First-principles data

Calculations on a substitutional vanadium impurity at the Al site in K3AlAs2 [P-1] (lattice site 2i, frac. coords [0.17, 0.11, 0.51]) with r2SCAN+rVV10 with HSE06 band edges yield a zero-phonon line (ZPL) for electron capture at q = +2 of 0.81 eV, a dFC (electron capture, initial charge state +2) of 0.31 eV, an average phonon energy for electron capture in charge state +2 of 24 meV, a lower limit of the Huang-Rhys parameter for electron capture at q = +2 of 12.6, a classical ΔEb for nonradiative electron capture at charge +2 of 0.21 eV and a photoluminescence peak energy for radiative recombination of a conduction-band electron with the defect in charge state +2 of 0.50 eV.
With r2SCAN+rVV10, we obtain for a (011)-oriented C12H16CuN4O4 surface [P2_1/c] (H-terminated, with 4 H (out of CH4), C (out of CH4) and C2H beneath) a filled surface-state level above Ev of 0.10 eV and a direction-averaged surface stress (tensile positive) of 0.2 N/m.
With r2SCAN+rVV10, we obtain for a random alloy of Sb1.5Rh0.5Se3 [Pnma] (remark: The cell didn't keep the structure that is given, since its atoms moved up to 1.2 Å from their sites, so its values are those of a distorted form) a formation energy per atom of -0.27 eV per atom.
With r2SCAN with HSE06 band edges, we obtain for Sb on Ge's site in Dy3CuGeSe7 [P63] (in the growth that favours it most) a midgap formation energy of 1.41 eV.